{"compound": "Be3CS", "space_group": "P3m1", "system": "-3.6% biaxial strain in the (0001) plane, other dimensions held", "method": "PBE+D3(BJ)", "energy difference ΔE with respect to the unstrained lattice [meV atom⁻¹]": 33.92, "avg. in-plane stress (+ = tension) [GPa]": -15.85}
{"compound": "LiGaSe2", "space_group": "Pna21", "method": "DFT (PBEsol)", "electron effective mass m* [m₀]": 0.24}
{"compound": "MgCd2ZnO4", "space_group": "Pm", "system": "-0.8% biaxial strain in the (100) plane", "method": "DFT (PBEsol)", "length of lattice vector a [angstrom]": 5.349, "b lattice parameter [angstrom]": 3.380, "length of lattice vector c [angstrom]": 6.080, "ρ_calc [g/cc]": 5.717, "average nearest-neighbor distance [angstrom]": 2.018, "minimum first-shell distance around Cd [angstrom]": 2.176}
{"compound": "InGa3Al2P6", "space_group": "Pm", "system": "+1.5% uniaxial strain along [010]", "method": "DFT (PBE)", "maximum first-shell bond length around indium [angstrom]": 2.559, "average lateral strain [%]": -0.351}